Simulation summary

We ran DFT-PBEsol on cubic MgCoIrSn (F-43m) ((110) biaxial strain, ε∥ = +3%, ε⊥ = 0) and found that its net moment is 0.1 μB per atom.
When hexagonal Sc4GaC2Bi (P-6m2) (same cell size and shape as Sc4GaC2Sb) is calculated with DFT-HSE06, the theoretical band gap is 0.0 eV.
We ran HSE06+BSE on trigonal HgB2C8N8 (P-3m1) (pressurized to 0.5 GPa) and found that its binding energy of the lowest direct exciton is 1.878 eV and its refractive index at 589 nm with excitons is 1.650.
When NiPtGe2 (P21/m) is calculated with HISS+SOC, the density of states within about 0.2 eV of the Fermi level is 0.187 states/eV per atom.
When tetragonal La2Pt4GaAl3 (P-4m2) is calculated with DFT-r2SCAN, the theoretical band gap is 0.0 eV.
We ran DFT-PBEsol on rhombohedral rubidium dibromoiodide (R-3m) and found that its volume is 53 Å³ per atom.
We ran rev-vdW-DF2 on InGaSTe (P3m1) and found that its volume is 29 Å³ per atom.
When monoclinic Pd5Pt4 (C2/m) is calculated with EAM (force field), the lowest optical phonon at the zone centre (negative if imaginary) is 69.12 cm⁻¹.
When rhombohedral Cd2HgZn2Te5 (R3m) (R3m-ordered, unlike-pair fraction 40%) is calculated with PET-OMat-S (machine-learned potential), the energy relative to the R3m order with 20% unlike pairs is -0.993 meV/atom.
When rhombohedral CdHg2Zn2S5 (R3m) is calculated with DFT-r2SCAN, the volume is 23 Å³ per atom.
When B2 CoFe (Pm-3m) (+4.5% biaxial strain in the (110) plane) is calculated with BEEF-vdW, the theoretical band gap is 0.0 eV. Measurements on unstrained CoFe (phase not stated) find a band gap of 0 eV (metallic, no gap).
When tetragonal triuranium silicide (I4/mmm) (initially C2/m) is calculated with PBEsol+SOC (remark: doubtful: it includes the strain energy of another functional's geometry), the energy of formation is -0.3 eV per atom. In experiments on U3Si (I4/mcm), the formation enthalpy is -22 kcal/mol (298 K).
We ran DFT-r2SCAN on Fe7Cr6 (R-3m) (+2% biaxial strain in the (0001) plane, other dimensions held) and found that its density of states within about 0.4 eV of the Fermi level is 1.056 states/eV per atom, its spin polarisation near the Fermi level is 32.05 %, its largest spin moment on one atom is 3.269 μB, its energy relative to the unstrained cell is 18.46 meV/atom and its mean in-plane stress, positive in tension is 2.785 GPa.
When SC16 gallium(III) arsenide ((001) plane strained biaxially by +1.6%) is calculated with GFN1-xTB (tight binding), the energy relative to the unstrained cell is 3.806 meV/atom and the mean in-plane stress, positive in tension is 1.682 GPa.
When orthorhombic Mg2ZrTaN4 (Imma) (Imma-ordered, unlike-pair fraction 62%) is calculated with DFT-PBEsol, the energy of formation is -1.3 eV per atom.
When monoclinic ordered Ta0.2Nb0.8Ru (P2/m) is calculated with PET-OMat-S (machine-learned potential), the bulk modulus is 229 GPa.